compound	symmetry	system	method	remark	result
CdI2-type HfS$_2$	-	Bi dopant on a Hf site ($\mathrm{Bi_{Hf}}$)	r2SCAN+rVV10	-	d$_{NN}$(Bi–S) at q = -1 2.71 Å; Bi dopant offset from the lattice site at q = -1 0.02 Å
ordered ZnSe$_{0.25}$S$_{0.75}$	No. 215	Bi dopant on a S site ($\mathrm{Bi_{S}}$), ordered alloy	DD-RSH-CAM	this charge state isn't settled	d$_{NN}$(Bi–S) at q = +5 2.58 Å; Bi dopant offset from the lattice site at q = +5 1.79 Å; d$_{NN}$(Bi–Zn) at q = +2 2.79 Å; Bi dopant offset from the lattice site at q = +2 0.36 Å; d$_{NN}$(Bi–Zn) at q = +1 2.75 Å; Bi dopant offset from the lattice site at q = +1 0.01 Å